crystal	symmetry	case	method	result
CdIr2Ga2	P4/mbm, tetragonal	on the lattice of MgIr2Ga2	vdW-DF2	electronic density of states near the Fermi level (within about 0.2 eV) 0.257 states/eV per atom
Sn4Se5	I4/m	-	r²SCAN	electronic density of states near the Fermi level (within about 0.2 eV) 0.460 states/eV per atom
Co2NiSn	P4/mmm, tetragonal	-	WC	electronic density of states near the Fermi level (within about 0.2 eV) 1.323 states/eV per atom; average electron speed at the Fermi level 1.520 10⁵ m/s; spin polarization around the Fermi energy -75.11 %; highest spin moment of any atom 1.008 μB
Ti3Ir2PdGaAl2	Amm2, orthorhombic	-	MS-PBEl	electronic density of states near the Fermi level (within about 0.2 eV) 0.270 states/eV per atom